Calculated properties

ZnInGaO4 [R3m], La on Ga's site, ordered model, neutral; HSE06 (partly with r2SCAN force constants) + T-matrix (remark: not checked against measurements; the real, disordered material conducts heat much less well); phonon frequency at the scattering resonance: 2.0 THz
amorphous SiO2 with an OH coverage of 4.1 nm⁻², etch step (*O)SiF3 + CF2(g) → SiF3-CF2-*O (CF2 inserting into the Si-O back bond; once the site has reacted with 2 HF), initial bond lengths at one Si site: Si–F 1.56, 1.57, 1.57 Å, Si–O 1.60 Å, cell area 1.45 nm²; r2SCAN+rVV10 (remark: one patch of a glass that a learned potential made; one site of one small amorphous model; the surface is metastable, as it has a lower form); ZPE(TS) − ZPE(adsorbed state): 0.03 eV; ZPE correction to the transition-state energy (vs. separated reactants): 0.06 eV; ZPE contribution to the adsorption energy of the unreacted adsorbed state: 0.04 eV; zero-point vibrational energy correction to the reaction energy, separated reactants to product: 0.10 eV